- amorphous SiO2 with 4.1 OH groups/nm², Cl atom (in ClH2OSi; bonded to Si; accepting an H bond from O) of the adsorbed product of the step O-SiHCl2* + H2O → O-SiHCl(OH)* + HCl (earlier: SiHCl3 binds at O-H and loses Cl as HCl), coverage 0.69 per nm²: r2SCAN ΔSCF on r2SCAN+rVV10 geometries (remark: its lab check passed, but had no case like this; one small patch, and a learned potential made the glass; the surface is metastable, as it has a lower form; the product may have lower forms) Cl 2p3/2 BE (vs. E_vac of the adsorbate-free surface, one-point calibration to experiment) 205.97 eV